Computed values

yttrium scandium gallium nitride YScGaN3 in Imm2, on the lattice of YScInN3; DFT (LDA); lowest q = 0 optical phonon frequency ν_opt (minus sign if imaginary): -187.5 cm⁻¹; orientationally averaged electronic relative permittivity εr,∞: 10.34; long-wavelength index of refraction (isotropic average): 3.216
HfTe2 in P-3m1, -1% biaxial strain in the (0001) plane; PBE+D3(BJ); electronic density of states near the Fermi level (within about 0.2 eV): 0.308 states/eV per atom; Fermi velocity averaged over the Fermi surface: 5.405 10⁵ m/s; elastic strain energy: 1.575 meV/atom; half-trace of the in-plane stress tensor (compression negative): -0.895 GPa
alpha-boron in R-3m; DFT (LDA); lowest q = 0 optical phonon frequency ν_opt (minus sign if imaginary): 498.4 cm⁻¹
ordered MgSe0.25Te0.75 in P3m1; DFT-PBE; reciprocal of the direction-averaged inverse hole effective mass: 0.520 mₑ